DFT results

| crystal | space group | case | theory | result |
|---|---|---|---|---|
| CoNiRu (0 1 0) surface | Imm2 | 8.8 Å film | RPBE | WF 4.87 eV |
| Hf2Te3S3 | - | neutral Te-on-S antisite (site 1 of 3) in a sheet, under +1% of biaxial strain in its plane, 32-atom cell, from the pure elements | r2SCAN meta-GGA | energy of formation 0.53 eV |